## hexagonal LaPd2Ga3 (P6/mmm), at the lattice parameters of LaCu2Ga3
HSE06 results
theoretical VBM–CBM gap: 0.0 eV

## hexagonal Hf2Si (P6_3/mmc)
r²SCAN results
theoretical VBM–CBM gap: 0.0 eV

## orthorhombic SrAgZnAl2 (Imm2)
BLYP results
theoretical VBM–CBM gap: 0.0 eV

## rhombohedral ZnHfO3 (R3c), under uniaxial strain of +1.5% in the [1-100] direction, other dimensions fixed
HSE06 results
theoretical VBM–CBM gap: 5.2 eV